We ran harmonic transition-state theory on RPBE//rev-vdW-DF2 on the reaction Ru(acac)3* + O* → Ru(CH3C(O)CHC(CH2)O)(acac)2* + OH* on Ru(10-15) (acac: acetylacetonate) and found that its base-10 logarithm of the per-site forward rate constant in s⁻¹ at 200 °C and unit coverages is -6.9, its base-10 logarithm of the per-site forward rate constant in s⁻¹ at 300 °C and unit coverages is -3.7, its base-10 logarithm of the per-site forward rate constant in s⁻¹ at 400 °C and unit coverages is -1.5 and its log10 of the reverse rate constant in s⁻¹ at 300 °C, per site at unit coverages is -2.8.

When the surface reaction MoCl4_ads → MoCl3_ads + Cl_ads on Mo(110) with 8.0 × 10¹⁴ cm⁻² of preadsorbed Cl (supercell area of 1.12 nm²) is calculated with harmonic transition-state theory on rev-vdW-DF2 (remark: this method missed its lab check on clean surfaces' barriers; the layer rearranges into a higher form than its reference, and a lower one may exist; an adsorbed state may be short-lived; the barrier may be far too high, as the path may not begin at the reactant's lowest pose; may be too fast, as any rise to the separated fragments isn't counted), the decadic logarithm of the forward rate coefficient in s⁻¹ at 200 °C is 8.1, the decadic logarithm of the forward rate coefficient in s⁻¹ at 300 °C is 8.9 and the decadic logarithm of the forward rate coefficient in s⁻¹ at 400 °C is 9.5.